Computed values

According to PBEsol+DMFT, Ta3Mo5 [R32, No. 155] has a largest screened d-shell local moment in the paramagnetic phase of 0.066 Bohr magnetons, a maximum short-time (τ = 0) d-shell moment of 1.774 Bohr magnetons and a quasiparticle mass renormalization of 1.074. At the PBEsol level, NbAl2Co [I4/mmm, No. 139] (spins antiparallel between neighbouring (110) planes) shows a density of electronic states g(E) within roughly 0.4 eV on either side of the Fermi level of 0.973 states/eV per atom, a max. atomic spin moment m_s of 1.133 Bohr magnetons and an E − E(FM start) of -39.19 meV per Co atom. At the WC level, Ta5VPt2 [P-4m2, No. 115] (NM calculation) (remark: doubtful: it includes the strain energy of another functional's geometry) shows a ΔE with respect to the FM-initialized state of 3.45 meV per V atom. At the PBEsol+D3(BJ)-ATM level, MoAg4 [I4/mmm, No. 139] shows an E_f of 0.22 eV per atom. According to HISS, Ba3BiAs4 [Immm] (+2.25% uniaxial strain along [001]) has a computed VBM–CBM gap of 0.00 eV. According to HSE06, NpSn3 [P4/mmm, No. 123] (ε_biax = +1.5% in the (100) plane, all other strains zero) has a magnetic moment per atom of 0.00 Bohr magnetons per atom. According to PBEsol, Ti2WFe3 [P4/mmm, No. 123] has an elastic stiffness coefficient c13 of 181.3 GPa, an elastic stiffness coefficient c33 of 349.4 GPa, an elastic stiffness coefficient c44 of 88.89 GPa, a max. atomic spin moment m_s of 0.961 Bohr magnetons, a Poisson's ratio (Voigt–Reuss–Hill average) of 0.324 and a longitudinal wave speed c_L in a polycrystal of 5.809 km/s. At the rVV10 level, C10H8Br2F2N2Pd [P-1, No. 2] (under 0.5 GPa) shows a volume of 11.6 Å^3/atom. According to r²SCAN+rVV10, Co2Ga2Se5 [P-3m1] has an E_f of -0.46 eV per atom. According to r²SCAN+D3(BJ), Bi4O3Te3 [R3m, No. 160] has an E_f of -0.56 eV per atom. At the MS-B86bl level, MgZn2WN4 [I-42m, No. 121] shows a hole conductivity effective mass (directional harmonic mean) of 0.841 mₑ. At the CHGNet 0.3.0 (machine-learned potential) level, MgTi2TaO6 [R3, No. 146] shows a lowest Γ-point phonon frequency excluding acoustic modes (imaginary reported as negative) of -51.26 cm⁻¹. At the MS0 level, In5AlP4As2 [P3m1, No. 156] (remark: doubtful: it includes the strain energy of another functional's geometry) shows an E_f of -0.32 eV per atom. At the DSH level, BaZrSn2O7 [C2] shows a computed VBM–CBM gap of 5.53 eV. At the MACE-MPA-0 (machine-learned potential) level, V8Re [I4/mmm] shows an E_f of -0.12 eV per atom. At the r2SCAN level, V5CoGe2 [P-4m2, No. 115] shows a volume of 12.8 Å^3/atom. At the HSE06 level, CaPt2As [I-42d, No. 122] (at the lattice parameters of BaPt2As) shows a density of electronic states g(E) within roughly 0.2 eV on either side of the Fermi level of 0.243 states/eV per atom. At the mBEEF level, Sr2ZrPdO6 [P4/mmm] (P4/mmm order with 33% unlike pairs) shows a density of electronic states g(E) within roughly 0.4 eV on either side of the Fermi level of 0.602 states/eV per atom. At the PBEsol+DMFT level, Fe2AlB2 MAB phase shows a largest screened d-shell local moment in the paramagnetic phase of 0.729 Bohr magnetons, a maximum short-time (τ = 0) d-shell moment of 1.795 Bohr magnetons and a quasiparticle mass renormalization of 2.219. At the r2SCAN level, Rb2AgLaCl6 [Fm-3m, No. 225] shows a length of lattice vector a of 10.90 Å, a ρ_calc of 3.235 g/cm3, an average distance from each atom to its closest neighbor of 2.933 Å, a min. Ag–1NN distance of 2.695 Å and a maximum first-shell bond length around silver of 2.695 Å. At the HSE06 level, ordered Ge0.5Si3.5C [Imm2, No. 44] shows a volume of 15.7 Å^3/atom. According to SevenNet-l3i5 (machine-learned potential), MgIn2SiSe6 [R-3, No. 148] has a lowest Γ-point phonon frequency excluding acoustic modes (imaginary reported as negative) of 62.81 cm⁻¹. At the r²SCAN+D3(BJ) level, C6FI2N3O6 [C2, No. 5] (uniaxial strain ε = +1% along [001]) shows a volume of 16.3 Å^3/atom. According to MS-PBEl, Ti3Ir2PdGaAl2 [Amm2, No. 38] has a reflectance at 589 nm of 53.47 %, an index of refraction n for 589 nm light of 3.725, a k at 589 nm of 3.113, an index of refraction n for 193 nm light of 1.390 and a k at 193 nm of 2.171.